According to optB88-vdW//rev-vdW-DF2, OH adsorbed on Mo(321) precovered with 7.2 Br per nm² (1.11 nm² cell) (remark: the same calculation in rev-vdW-DF2 missed its lab check on clean surfaces) has an energy of formation from H2O(g) and H2(g) of -1.26 eV and an adsorption energy penalty vs. the clean surface (positive = weaker binding) of 0.60 eV.
According to PBE0-D3(BJ)//ωB97X-D3(BJ), the gas-phase Al(N(CH3)2)3···Br reactant complex of the abstraction giving Al(CH3NCH2)(N(CH3)2)2 + HBr (doublet state) (remark: not checked against measurements) has a 298 K enthalpy referenced to the isolated reactants of -219.7 kJ mol⁻¹.
At the LAK on r²SCAN geometries level, a Ga atom (bonded to 4 O; to 5 O without the defect; 2.41 Å from the defect) at an O vacancy (charge 0; the missing O was bonded to 3 In and 1 Ga; nearest metals In at 1.6 Å, In at 2.0 Å, Ga at 2.4 Å, In at 2.4 Å and In at 3.7 Å) in amorphous InGaO_x (In/Ga = 1/1) (remark: such values missed their lab check; a learned potential made the glass) shows a ⁷¹Ga quadrupolar coupling constant C_Q of 27.0 MHz.
At the PBEsol level, neodymium-doped ZrO2 in the polar Pca2_1 phase, Nd on 6.25% of cation sites with compensating V_O on 1.56% of O sites ((001) film, -2% biaxial strain, Zr30Nd2O63 SQS cell, homogeneous polarization switching via the tetragonal phase) (remark: not checked against measurements) shows a ΔEsw (switching barrier) of 34.7 meV per formula unit, a ΔE(reversed − initial), same dopant site occupancy of 30.0 meV per formula unit and a Ps along c (ΔP/2) of 50.3 μC cm⁻².
At the r²SCAN ΔSCF level, the Mg_Hf-W_Hf complex in m-HfO2 (charge 0, atom: W with 7 O at 1.82 to 2.22 Å, part of the defect) (remark: such values missed their lab check, which had only other elements) shows a W 4f BE shift referenced to the tungsten-on-hafnium defect with charge +2 of -0.56 eV, an initial-state component of the W 4f XPS chemical shift, referenced to tungsten substituting for hafnium in the +2 charge state of -0.60 eV and a core-hole screening contribution to the W 4f binding-energy shift with respect to substitutional W_Hf with charge +2 of 0.04 eV.
According to PBEsol ΔSCF on HSE06 geometries, an O atom (bonded to 3 Al at 1.73 to 1.93 Å; 2.2 Å from the defect's centre; 2.3 Å into the amorphous Al2O3 from the interface) at an O vacancy (charge +2; 0.4 Å into the amorphous Al2O3 from the interface) in a stack of amorphous Al2O3/amorphous InGaZnO4 heterostructure (remark: atoms' shifts narrowly missed their lab check; one small model of the interface; includes a wider rearrangement of the stack; an unsure alignment; atoms move off their sites) has an O 1s core-level shift with respect to the mean binding energy in the interior of a-Al2O3 without the defect of 0.59 eV, an initial-state part of ΔEB(O 1s) w.r.t. the mean EB of interior sites in amorphous Al2O3 with the defect absent of 0.67 eV and a final-state relaxation component of the oxygen 1s photoemission shift from the average line inside the amorphous Al2O3 before the defect is introduced of -0.08 eV.
According to rev-vdW-DF2//r²SCAN+rVV10, the etch step (*GeH)(*Si)2Si(OH) + H2O(g) + H2O(g) → (*GeH)(*Si)Si(OH)2 + *SiH + H2O(g) (H2O breaking the Si-Si back bond, with a second H2O as the proton's relay) on Si0.5Ge0.5(100), with OH on each dimer's Si and H on its Ge, on alternate sides of the row (at the Si that starts bonded to O at 1.66, Si at 2.35, Si at 2.36 and Ge at 2.47 Å, whose 2.36 Å bond breaks, 1.22 nm² cell) (remark: r2SCAN+rVV10 missed its lab check on barriers; one random arrangement of the alloy) has an activation energy Ea with respect to the adsorbed reactant state of 1.76 eV, a barrier height relative to the separated reactants of 0.48 eV and a ΔE‡_rev (adsorbed products → TS) of 1.63 eV.
At the PBEsol level, KNbO3 in its perovskite form ((110) epilayer, -2% equibiaxial strain, Amm2, pseudocubic axes chosen so that a ≤ b) (remark: not checked against measurements; the cell is polar, so this may be a frozen ferroelectric's response) shows a polarization estimated from nominal ionic charges of 25.3 μC cm⁻².
At the r²SCAN-D4//ωB97X-D3(BJ) level, the vapor-phase ligand metathesis of SiH2I2 with BBr3 giving SiHBrI2 and BHBr2 (remark: not checked against measurements) shows a ΔrH(298 K) of -19.7 kJ mol⁻¹.
At the LAK on r²SCAN geometries level, an In atom (bonded to 6 O; 3.08 Å from the defect) at an O vacancy (charge +2; the missing O was bonded to 2 In and 1 Zn; nearest metals Zn at 1.9 Å, In at 1.9 Å, In at 2.3 Å, In at 3.1 Å and In at 3.2 Å) in amorphous In-Ga-Zn oxide (In:Ga:Zn = 4:1:1) (remark: such values missed their lab check, which had only other elements; a learned potential made the glass) shows a C_Q(¹¹⁵In) of 245 MHz.
At the r²SCAN ΔSCF on r²SCAN+rVV10 geometries level, a C atom (in C4H11NSi; bonded to 3 H and N) of the adsorbed product of the step O-SiMe2(NMe2)* + H → O-SiMe2(NMeCH2)* + H2 (earlier: SiMe2(NMe2)2 binds at O-H and loses NMe2 as HNMe2) on low-cristobalite SiO2 (101) facet terminated by single silanols at 4.9/nm² (areal coverage of 0.61 per square nanometer) (remark: not checked against measurements; the product may have lower forms) shows a ΔEb(C 1s) vs. C bound to 3 H and one N in gaseous (CH3)2Si[N(CH3)2]2 of 0.21 eV.
At the PBEsol on r²SCAN geometries level, Mo_i in Ta4N3 (I4/mmm, No. 139) (ordered-vacancy NaCl-type structure) (remark: not checked against measurements) shows a solution energy of Mo relative to bulk Mo of 8.15 eV.
At the r²SCAN ΔSCF on HSE06 geometries level, an O atom (bonded to 3 Si at 1.74 to 1.77 Å; 4.5 Å from the defect's centre; 5.7 Å into the amorphous SiO2 from the interface) at an O vacancy (charge +2; 3.2 Å into the amorphous SiO2 from the interface) in a stack of amorphous SiO2/amorphous InGaZnO4 heterostructure (remark: atoms' shifts narrowly missed their lab check; one small model of the interface; includes a wider rearrangement of the stack; atoms move off their sites; includes this model's interface dipole; not converged with the cell's size) shows an O 1s core-level shift with respect to the mean binding energy in the interior of a-InGaZnO4 without the defect of 4.76 eV.
At the optB88-vdW//rev-vdW-DF2 level, the reaction Ir(EtCp)(CO)2* → Ir(CO)2* + (EtCp)* on Ir(111) precovered with 1.9 (EtCp) per nm² (simulation cell of 1.61 nm² in the surface plane) (remark: the same calculation in rev-vdW-DF2 missed its lab check on clean surfaces' barriers; an adsorbate's ring lies on the surface, and has nearly left its metal; the barrier may be too high, as the path starts above the reactants' lowest state) shows an activation energy from the adsorbed reactant of 0.77 eV.
At the harmonic transition-state theory on rev-vdW-DF2 level, the fragmentation of surface-bound Al(CH3)2Cl into surface-bound Al(CH3)Cl and CH3 on NiAl(110) with Al/Ni termination and a pre-existing Ni adlayer of 22.4 atoms nm⁻² (simulation cell of 0.94 nm² in the surface plane) (remark: this method missed its lab check on clean surfaces' barriers; the surface itself rearranges; may be too fast, as any rise to the separated fragments isn't counted) shows a log10 of the probability of reaction per surface impingement from the gas at 300 °C of 0.0.
According to r²SCAN+rVV10//rev-vdW-DF2, 1,3-CHD* → cyclo[CH2CHCHCHCHCH]* + H* on the Pt(111) surface (chd: 1,3-cyclohexadiene) (remark: not checked against measurements) has a ΔE of reaction with adsorbates at infinite separation of -0.49 eV.
According to r2SCAN, a Zn atom (bonded to 4 O; 3.34 Å from the defect) at interstitial H (charge -1; as a hydroxyl; nearest metals Zn at 2.3 Å, Zn at 2.5 Å, Zn at 2.7 Å, In at 2.7 Å and In at 2.7 Å) in amorphous InZnO_x (In/Zn = 1/3) (remark: such values missed their lab check; a learned potential made the glass; it may ionize in a larger cell; metals trap two of the electrons, and in HSE06 such forms are almost never as stable as charge +1) has an electric quadrupole interaction constant C_Q(⁶⁷Zn) of -24.1 MHz and a η (EFG) of 0.74.
According to r²SCAN+rVV10//rev-vdW-DF2, the reaction Ru(C2H5)Cp(CO)2* → Ru(C2H4)Cp(CO)2* + H* on Ru(10-15) precovered with 1.8 (Cp) per nm² (simulation cell of 1.69 nm² in the surface plane) (remark: the same calculation in rev-vdW-DF2 missed its lab check on clean surfaces' barriers; the barrier may be far too high, as the path may not begin at the reactant's lowest pose; it binds differently on the clean surface) has a ΔΔE_TS (covered − clean, each vs. gas phase) of 0.31 eV.
According to r²SCAN+rVV10, the reaction Zn* + 2 F* + 2 H2O(g) → Zn vacancy + Zn(OH)2(g) + 2 HF(g) at a top Zn atom (originally bonded to 5 F) on (110) ZnF2 (lateral cell area of 1.65 nm²) (remark: this method missed its lab check on which materials etch) has an energy of the overall reaction per atom removed of 4.65 eV.
At the PBEsol on r²SCAN geometries level, Pt migration by the vacancy mechanism in MoN (Pnma) (on Mo's site, paired with a vacancy of Mo, axes b < c < a) (remark: not checked against measurements; the perfect host can distort, which makes this less sure; a structure wasn't relaxed in its final electronic state; activation energies built on it missed their lab check) shows an energy barrier for migration parallel to [010] of 3.09 eV, an upper limit of the migration energy within the (100) plane of 3.22 eV and an upper-bound activation energy for migration in three dimensions of 3.30 eV.
At the HSE06 level, interstitial O near the interface of amorphous HfO2 on amorphous SiO2 (2.1 Å into the amorphous HfO2 from interface 2, bonded to 1 Hf + 1 Si at charge 0, bonded to 2 Hf + 1 Si at charge -2) (remark: one site in one model; a metastable level; the defect moves or rebonds away from this site; its depth differs with its charge; this method missed its lab check) shows a (0/-1) charge transition level above the a-HfO2 VBM of 2.15 eV, an energy from the 0/-1 transition level up to the amorphous HfO2 CBM of 3.41 eV, a (0/-1) charge transition level above the a-SiO2 VBM of 2.62 eV and an energy from the 0/-1 transition level up to the amorphous SiO2 CBM of 4.85 eV.
According to BEEF-vdW on rescaled rev-vdW-DF2 geometries, subsurface interstitial F under the Al/Co-terminated CoAl(110) surface (the most weakly bound atom of an adsorbed layer of 4.4 F atoms/nm² (3 per cell), with the others left on the surface, most stable site 2.15 to 4.3 Å deep) (remark: the same calculation in rev-vdW-DF2 missed its lab check on pure metals; metastable, as a structure with a displaced host atom lies over 1 eV lower) has an E − E(F on surface) of 4.63 eV.
According to PBEsol + Landauer transport, Ta substituting for Cu at the Σ5 (310)[001] symmetric tilt grain boundary in θ-CuAl2 (1.1 solute atoms per nm²) (remark: the same calculation in r2SCAN missed its lab check on pure metals' clean boundaries; may include another fault beside the boundary; a lower, rearranged form isn't counted; may not be converged) has a ΔRA relative to the clean boundary of 0.286 fΩ m², a specific resistance of 0.733 fΩ m², a ⟨R⟩, average electron reflection probability of 41.2 % and an areal Landauer conductance of 0.5624 ×10¹⁵ S/m².
At the RPBE level, an individual P atom on the (110) surface of Nb (remark: the same calculation in r2SCAN+rVV10 missed its lab check on barriers) shows a hopping barrier along the easiest diffusion direction of 0.583 eV.
According to rev-vdW-DF2 on r²SCAN+rVV10 geometries, the reaction Si-Si + CH3OH → Si-OCH3 + H-Si of one molecule with one Si-Si bond in amorphous H12Si108 (a-Si:H, 10 at.% H) (representative 2.29 Å Si–Si bond, attacked Si with 2 H + 2 Si neighbours, leaving Si with 4 Si at 101°, 103°, 132° to the bond) (remark: barely checked against measurements; a learned potential made the glass; other bonds change too; some cells of the glass have a lower form; probably about 0.2 eV too low, to judge by coupled cluster on molecules; the highest of 2 saddles; the attacked bond doesn't fully break; a higher saddle may lie on the way) has a transition-state energy relative to the gas-phase molecule and pristine glass of 2.44 eV.
At the HSE06 ΔSCF on r²SCAN+rVV10 geometries level, a C atom (bonded to 3 H and C) of intact adsorbed EtOH on fluorinated anatase TiO2(101), with 5.2 terminal F and 5.2 bridging F per nm² (areal coverage of 0.86 per square nanometer) (remark: its lab check passed, but had no case like this) shows a C 1s BE (vs. E_vac of the adsorbate-free surface, one-point calibration to experiment) of 291.31 eV.
At the ωB97M-V//ωB97X-D3(BJ) level, the gas-phase oxidative-addition pathway from Ir(CH2CHCH2)(CO)3 + H2O to IrH(CH2CHCH2)(OH)(CO)3 (remark: this method missed its lab check on transition metals' reaction enthalpies) shows a ΔrH(298 K) of 64.8 kJ mol⁻¹, a Gibbs free energy of reaction at 100 °C and 1 bar of 114.3 kJ mol⁻¹, a Gibbs free energy of reaction at 200 °C and 1 bar of 127.7 kJ mol⁻¹, a Gibbs free energy of reaction at 300 °C and 1 bar of 141.1 kJ mol⁻¹ and a Gibbs free energy of reaction at 400 °C and 1 bar of 154.2 kJ mol⁻¹.
According to rev-vdW-DF2//r²SCAN+rVV10, SiMe2(NMe2)2 adsorbed on hydroxylated wurtzite ZnO(0001), with 5.6 bridging OH per nm² (coverage 0.92 per nm², intact) (remark: not checked against measurements; the slab has an unscreened polarization field; a bond of the surface opens) has an adsorbate binding energy Eb (more negative = stronger binding) of -0.99 eV.
At the DD-r²SCAN level, the Bi_Si-Si_i complex in Si-I (μ_tot(q = 0) = 1 μB, μ_tot(q = -1) = 0 μB) (remark: it has rearranged away from the named sites) shows an offset ΔQ of the potential energy curve minima for charge states 0 and -1 of 0.91 amu^½ Å and a largest atomic displacement between the 0 and -1 charge states of 0.06 Å.
According to DD-PBE0 on HSE06 geometries, Ca_Si in 4H-SiC (4H polytype, charge -1, spin 1/2, on the quasi-cubic site of Si, about Cs symmetry, nucleus: C with 4 Si at 1.87 to 1.90 Å, 2.73 Å from the atom with the most spin, mean of 2 alike) has an A_iso(¹³C) of 13.8 MHz, an anisotropic ¹³C HFC A_aniso (A∥ = A_iso + 2A_aniso) of 6.40 MHz and an integrated spin magnetization in the atom's Voronoi volume of 0.055 electrons.
At the HSE06 level, Rh on Ti's site in rhombohedral BaTiO3 (R3m) (remark: less sure for a partly filled d or f shell; the host's gap is unsure) shows a (+1/0) charge transition level above the VBM of 1.18 eV, a (+1/0) charge transition level below the CBM of 2.98 eV, a (0/-1) charge transition level above the VBM of 1.44 eV, a (0/-1) charge transition level below the CBM of 2.72 eV, a (-1/-2) charge transition level above the VBM of 3.25 eV and a (-1/-2) charge transition level below the CBM of 0.91 eV.
According to r²SCAN+rVV10//rev-vdW-DF2, SiH3SiH2 on Ni/Si-terminated NiSi(111) with 1.9 Me-amd nm⁻² preadsorbed (1.54 nm² cell, Me-amd: N,N'-dimethylacetamidinate) (remark: the same calculation in rev-vdW-DF2 missed its lab check on clean surfaces; the layer rearranges into a higher form than its reference, and a lower one may exist; the search may have missed a lower arrangement of the layer) has an energy of formation from SiH4(g) and H2(g) of -0.86 eV.